First-principles data

YSc$_{5}$N$_{6}$ (P2/m) by PET-MAD-S 1.6 (machine-learned potential) -> bulk modulus 183 GPa
NbWO$_{4}$ (Cmmm), (100) facet, 13.9 Å thick layer by LDA -> average DOS within approximately ±0.2 eV of the Fermi level 0.511 states/eV per atom
Ga2AlP3 (P3m1), (11-20) surface, 5.8 Å film by HSE06@PBE -> electron affinity 4.8 eV
W$_{2}$MoSi$_{6}$ (Immm), As substitutional on Si (As$_\text{Si}$) (next to 1 Mo, 5 Si and 4 W), 1 out of 18 by PBE -> energy of substitution 1.3 eV
CdHgSeTe (P3m1), (11-20) facet, 6.8 Å thick layer by PBE -> ionization potential 5.5 eV
Zr$_{3}$CN$_{2}$ (I4/mmm) by PBE -> average DOS within approximately ±0.4 eV of the Fermi level 0.261 states/eV per atom
Ba$_{2}$PbHfO$_{6}$ (Fm-3m) by PBEsol -> volume 15 Å³ per atom
NbCrP (Pnma), Ni substitutional on Cr (Ni$_\text{Cr}$), 1 out of 8 by PBE -> energy of substitution -0.4 eV
Na$_{2}$SO$_{4}$-V, (010) facet, 9.8 Å thick layer by LDA -> ionization potential 6.7 eV
Sr$_{3}$CrN$_{3}$ (P6$_{3}$/m), Ni substitutional on Cr (Ni$_\text{Cr}$), 1 out of 4 by PBE -> unit-cell edge length a 7.758 angstrom, cell parameter along the c axis 5.276 angstrom, average nearest-neighbor distance at the 3-coordinate dopant site 1.885 angstrom, volumetric strain based on volume per atom -1.305 %
Al$_{2}$TaNbO$_{8}$ (Cm) by PBEsol -> density 5.362 g/cc, mean distance to the closest neighbouring atom 1.863 angstrom, unit-cell edge length a 12.15 angstrom, b lattice parameter 3.774 angstrom, cell parameter along the c axis 6.462 angstrom, conventional-cell β 107.8 °
B6As (R-3m), Te substituting for As, 1 in 4 by PBEsol -> unit-cell edge length a 6.196 angstrom, cell parameter along the c axis 11.96 angstrom, average nearest-neighbor distance at the 3-coordinate dopant site 2.113 angstrom, volumetric strain based on volume per atom 3.056 %
Ga$_{3}$B$_{3}$As$_{2}$N$_{4}$ (Cm) by PBEsol -> ΔE$_{f}$ -0.1 eV/atom
InGaSc2O6 (R3) by PBEsol -> volume 11 Å³ per atom
HfZrTi6N8 (P2/m) by PBEsol (remark: doubtful: it includes the strain energy of another functional's geometry) -> ΔE$_{f}$ -1.9 eV/atom
WMoC (R3m), (11-20) surface, 7.5 Å film by PW91 -> average DOS within approximately ±0.2 eV of the Fermi level 0.735 states/eV per atom